Simulation summary

alpha-Al2O3 in R-3c, F on O's site next to N on O's site, charge -1, spin 1/2, about C1 symmetry, nucleus: O with 4 Al at 1.82 to 2.01 Å, 3.46 Å from the atom with the most spin
functional: r2SCAN on HSE06 geometries
remark: this charge is never the stable one
quadrupole coupling eQVzz/h of ¹⁷O: 1.86 MHz
net spin on the atom (in its Voronoi cell): 0.020 electrons

indium zinc oxide (amorphous, 5 In per 1 Zn), O atom (bonded to 4 In; 3.52 Å from the defect) at an O vacancy with one H 2.1 Å away (charge -1; as H on metal; the missing O was bonded to 3 In; the metals nearest to the vacant site are In at 1.7 Å, In at 1.8 Å, In at 2.2 Å, In at 3.6 Å and In at 3.9 Å)
functional: LAK on r2SCAN geometries
remark: such values missed their lab check; a learned potential made the glass; the structure isn't a minimum in HSE06; metals trap two of the electrons, and in HSE06 such forms are almost never as stable as charge +1
quadrupole coupling C_Q of ¹⁷O: 1.60 MHz

one adsorbed Na atom on the bare (110) surface of InAs
functional: HSE06+D3(BJ)//r2SCAN+rVV10
remark: the same calculation in r2SCAN+rVV10 missed its lab check on metal adatoms
adsorption energy from the free atom (negative if bound): -1.682 eV

SiO$_{2}$ (amorphous, free surface OH: 1.4 nm⁻²), etch step (*O)3Si(OH) + HCl(g) → (*O)2SiCl(OH) + *OH (HCl breaking the Si-O back bond), scission of the 1.66 Å bond at the Si with starting Si-O bonds of 1.62, 1.63, 1.65 and 1.66 Å, in-plane cell area 1.45 nm²
functional: HSE06-D3(BJ)//r2SCAN+rVV10
remark: not checked against measurements; one patch of a glass that a learned potential made; one site of one small amorphous model; the surface is metastable, as it has a lower form
adsorption energy before reaction (negative if bound): -0.39 eV
reaction energy (from the separated reactants to the product): -1.47 eV

SiH$_{2}$Cl* on TaSi$_{2}$(10$\bar{1}$2) (Si-terminated) with 7.9 Br per nm² pre-adsorbed, surface cell area 1.53 nm²
functional: optB88-vdW//rev-vdW-DF2
remark: the same calculation in rev-vdW-DF2 missed its lab check on clean surfaces; the surface itself rearranges; the layer rearranges into a higher form than its reference, and a lower one may exist; an adsorbed state may be short-lived; the layer has a lower arrangement that the search missed; may include a further rebuilding of the surface
formation energy (against SiH4(g), HCl(g) and H2(g)): -0.70 eV
change in adsorption energy from the clean surface (positive if weaker): 0.88 eV

cubic MgZn$_{3}$Se$_{4}$ in #215, Bi$_\text{Zn}$, atomically ordered alloy
functional: r2SCAN with HSE06 band edges + a polaron self-interaction correction
remark: such peaks were too low in GaN
emission peak if radiative (hole capture at charge 0): 1.17 eV

one adsorbed germanium atom on a dimerized Si(100)-(2×1) surface whose dimer atoms each carry a single hydrogen atom
functional: DFT-PBEsol
remark: the same calculation in r2SCAN+rVV10 missed its lab check on barriers
hopping diffusion barrier in the easiest direction: 0.914 eV
hopping diffusion barrier in the second easiest direction: 0.985 eV

amorphous indium gallium zinc oxide with an atomic ratio of In:Ga:Zn = 4:1:1, In atom (bonded to 6 O; 3.40 Å from the defect) at an O vacancy with one H 4.2 Å away (charge -1; as H on metal; the missing O was bonded to 1 In and 2 Ga; the metals nearest to the vacant site are Zn at 1.7 Å, In at 1.8 Å, In at 2.3 Å, In at 2.4 Å and Ga at 3.5 Å)
functional: LAK on r2SCAN geometries
remark: such values missed their lab check, which had only other elements; a learned potential made the glass; metals trap two of the electrons, and in HSE06 such forms are almost never as stable as charge +1; the sign means little, as η is near 1
quadrupole coupling C_Q of ¹¹⁵In: 114 MHz

orthorhombic Si$_{2}$N$_{2}$O (disilicon dinitride oxide) in #36, Mn$_\text{Si}$, total magnetic moment 2 μB for q = +1 and 3 μB for q = 0
functional: DFT-HSE06
remark: such energies were too low in their lab check
vertical emission energy if radiative (electron capture at charge +1): 4.55 eV
vertical photoionization energy (electron release from charge 0): 6.53 eV
vertical emission energy if radiative (hole capture at charge 0): 0.07 eV
vertical photoionization energy (hole release from charge +1): 2.04 eV

wurtzite zinc(II) oxide, nearest-neighbor V$_\text{O}$–Cu$_\text{Zn}$ pair, total magnetic moment 1 μB for q = +2 and 0 μB for q = +1
functional: HISS
remark: such values missed their lab check
relaxation energy (charge +2, from the geometry of charge +1): 0.98 eV
Huang Rhys factor (charge +2, from the geometry of charge +1): 25
effective phonon energy (charge +2, along the +2/+1 configuration coordinate): 35 meV
relaxation energy (charge +1, from the geometry of charge +2): 0.93 eV
Huang Rhys factor (charge +1, from the geometry of charge +2): 25
effective phonon energy (charge +1, along the +2/+1 configuration coordinate): 32 meV

wurtzite AlN in P63mc, interstitial As, neutral, 1 unpaired electron, 1e20 defects/cm³
functional: r2SCAN + T-matrix and Boltzmann transport
remark: this method missed its lab check; leaves out scattering by the defect's spin or reorientation
lattice thermal conductivity at 300 K (perpendicular to c): 99.6 W/(m K)
lattice thermal conductivity at 300 K (along c): 103 W/(m K)

A-type lanthanum(III) oxide, nearest-neighbor Si$_\text{La}$–Hf$_\text{La}$ pair, charge +2, at a 4-fold site of O, C1 but nearly Cs symmetry, local vibrational mode: the 4th highest of 4 found about its light atoms
functional: DFT-r2SCAN
remark: its lab check passed, but had no case like this
harmonic wavenumber: 773 cm-1
harmonic wavenumber (³⁰Si in place of ²⁸Si at the defect's Si): 767 cm-1

activated complex in the gas-phase protolytic reaction between TiCl$_{4}$ and CH$_{3}$SH that yields Ti(CH$_{3}$S)Cl$_{3}$ and HCl, reaction path with spin multiplicity 1
functional: ωB97X-D3(BJ)
magnitude of the imaginary frequency: 429 cm-1
total Hirshfeld charge on the first reactant's atoms: -0.13 e

manganese at the Σ11 [1$\bar{1}$0](332) symmetrical tilt grain boundary in body-centered cubic molybdenum, occupying Mo lattice sites, 4.3 solutes per nm²
functional: DFT (LDA)
remark: the functionals differ on the solute's moment
magnetic moment of the Mn solute: 0.00 μB

MgO in Fm-3m, F on O's site next to a vacancy of Mg, charge +2, spin 3/2, about C2v symmetry, nucleus: O with 5 Mg at 2.13 to 2.25 Å, 2.96 Å from the atom with the most spin
functional: r2SCAN on HSE06 geometries
remark: HSE06, which gave the structure, may spread the hole too far; in a test radical the isotropic part was over 25% off the all-electron value
isotropic ¹⁷O hyperfine coupling a: -25.8 MHz
axial ¹⁷O hyperfine coupling b (A∥ = a + 2b): -29.0 MHz

gas-phase formation of WCl$_{2}$F$_{3}$ and HCl from WCl$_{3}$F$_{2}$ and HF by protonolysis
functional: r2SCAN-D4//ωB97X-D3(BJ)
remark: the same calculation in ωB97M-V missed its lab check on transition metals' reaction enthalpies; strong spin-orbit coupling is left out
reaction enthalpy at 298 K: -8.8 kJ/mol